Simulation summary

Within GGA-PBE, Ga6AsP2Sb3 (P31m) is found to have an a-axis lattice constant of 7.207 Å, a c lattice constant of 6.875 Å, a crystal density of 4.944 g cm⁻³, an average nearest-neighbour interatomic distance of 2.486 Å and a minimum interatomic distance of 2.397 Å.
Zr3CN (R3c) was studied in PET-OMat-S (machine-learned potential), where its c44 equals 94.92 GPa.
The (001) surface of zabuyelite (Li2CO3) (C2/c) (8.7-Å-thick slab) was studied in GGA-PBE, where its CBM depth below vacuum equals 1.01 eV.
A neutral C vacancy in Ti2HfCN2 (P-3m1) (24-atom cell) was studied in r2SCAN meta-GGA, where its density of electronic states g(E) within roughly 0.4 eV on either side of the Fermi level equals 0.334 states/eV per atom.
A two-dimensional (2D) nanosheet of Ga2TeSe (Cm) (thickness of 3 layers) was studied in PBE+D3(BJ) (remark: doubtful), where its CBM depth below vacuum equals 4.06 eV.
Nb3O8 (Cmmm) was studied in GGA-PBE, where its mean atomic volume equals 12.4 A^3/atom.
Within rev-vdW-DF2, hcp La (0001) (14.9-Å-thick slab) is found to have a density of electronic states g(E) within roughly 0.2 eV on either side of the Fermi level of 2.377 states/eV per atom.
Within GGA-PBE, a (110) film of SnSeS (about 8 Å thick ({100} on the underlying cubic axes), with Te for the outermost S) is found to have a CBM depth below vacuum of 5.06 eV.
hexagonal close-packed Pd (0001) (13.7-Å-thick slab) was studied in GGA-PBE, where its γ_surf equals 1.25 J/m². Measurements on Pd (fcc, Fm-3m) find a mean surface energy of 2.1 J/m².
Within BLYP, a neutral C vacancy (next to 1 Hf, 2 Nb and 3 Ta) in HfTa2NbC4 (C2/m) (32-atom cell) is found to have a density of electronic states g(E) within roughly 0.4 eV on either side of the Fermi level of 0.321 states/eV per atom.
Within GGA-PBEsol, a (001) film of NiSi (about 11 Å thick, with Co for the outermost Ni) is found to have an average nearest-neighbour interatomic distance of 2.247 Å, a thickness excluding van der Waals radii of 9.380 Å and a distance from a substituent to the closest unsubstituted atom of the slab of 2.211 Å.
Within PBE+D3(BJ), a sheet of Mn2VSbTe5 (P3m1) (1 layer) is found to have an enthalpy of formation of -0.07 eV/atom.
SnCdPAs (R3m) was studied in GGA-PBEsol, where its density of electronic states g(E) within roughly 0.4 eV on either side of the Fermi level equals 0.249 states/eV per atom.
ZnCdSe2 (010) (Pmc21) (14.4-Å-thick slab) was studied in DFT-LDA, where its CBM depth below vacuum equals 4.41 eV.
The (111) surface of L12 Fe3Pt (Pm-3m) (8.5 Å film) was studied in r2SCAN meta-GGA, where its net spin moment equals 2.32 μB per atom.
Within BLYP, Ni2RuSi6 (P-3m1) is found to have a calculated band gap of 0.00 eV.